r²SCAN+D4 predicts that H2O2 in P41212 has a total magnetic moment per atom of 0.00 μB/atom.
r²SCAN gives Cr₃TiN₄ in Pm-3m a maximum local magnetic moment of 2.31 μ_B, a spontaneous magnetization of 0.43 T, an abs(P(EF)) of 16 % and an energy of the lowest non-ferromagnetic order relative to the ferromagnetic state of -61 meV per magnetic atom.